Simulation summary

When an O vacancy with added NH near the interface of amorphous SiO2 on amorphous InGaZnO4 (model 2) (1.7 Å into the amorphous SiO2 from interface 1) is calculated with HSE06 (remark: one site in one model; includes a wider rearrangement of the stack; the passivant doesn't stay bonded at the defect; not checked against measurements), the energy gain upon attaching a gas-phase NH radical (E_F − E_VBM = 0 in amorphous InGaZnO4) is 4.48 eV. We ran HISS on a V_O + NH complex near the a-HfO2/a-In2O3 interface (1.3 Å into the amorphous In2O3 from interface 1) (remark: one site in one model; a nearby site is lower; a lower state of another sort isn't counted; a lower structure may be missing; its depth differs with its charge; not checked against measurements) and found that its energy released on binding a free NH radical (positive if bound), charge +2 throughout is 1.27 eV.